When a Si dangling bond (backed by two O and one Si) with added NH2 near the interface of SiO2 on Si(001) (model 2) (0.9 Å into the amorphous SiO2 from interface 1) is calculated with HSE06 (remark: one site in one model; the defect moves or rebonds away from this site; the site was built around H, so may be tight; a lower structure may be missing; its depth differs with its charge; not checked against measurements), the E_b (positive = bound) vs. free NH2 radical, E_F = E_VBM of Si is 2.57 eV, the NH2 binding energy vs. the free radical, positive when bound, E_F at Si mid-gap is 3.13 eV and the NH2 binding energy vs. the free radical, positive when bound, E_F at the Si CBM is 3.70 eV. When near-interface Ga dangling bond (N3 backbonds) + NH2, SiO2 on polar GaN (0.7 Å deep in GaN, interface 1, Ga-face (0001) GaN/SiO2) is calculated with HSE06 (remark: one site in one model; the site was built around H, so may be tight; a lower structure may be missing; its depth differs with its charge; not checked against measurements), the binding energy with respect to a gas-phase NH2 radical, positive when bound, with charge q = +1 before and after is 1.41 eV.